{"formula": "HfP2O6ClF", "sg": "P3m1", "xc": "rev-vdW-DF2", "remark": "doubtful: the cell and its end members may not have kept one structure", "energy of mixing from HfP2O6F2 and HfP2O6Cl2 in the P-3m1 structure [meV/atom]": -1.985}